Task: estimate the r2SCAN+D3(BJ) result for SnHfS$_{2}$Se$_{2}$ (space group P$\bar{3}$m1, #164).
Answer: calculated maximum gap around the Fermi energy 0.511 eV and calculated electronic gap between occupied and empty levels 0.511 eV

Task: estimate the HSE12 result for Bi$_{2}$AlGa(110) surface (space group I$\bar{4}$2d, #122) (film thickness 9.0 Å).
Answer: electron affinity (EA) 3.5 eV